* Cs3F7Mo (#127): r2SCAN+U separation of the two highest valence bands in the VBM spin channel 0.00 eV, absolute energy difference between the majority- and minority-spin VBMs 0.86 eV
* CrP2RbS3Se4 (#5): r2SCAN+rVV10 separation of the two highest valence bands in the VBM spin channel 0.12 eV